DFT results

Q: What does HSE06 give for tetragonal Ni2PtY3 in No. 123?
A: The wavenumber of the lowest-lying optical phonon at the Brillouin zone centre (negative if imaginary) is 52.36 cm-1.

Q: What does vdW-DF2 give for Al2PSb in R3m (remark: without LO-TO splitting)?
A: The highest optical phonon frequency at Γ is 403 cm-1.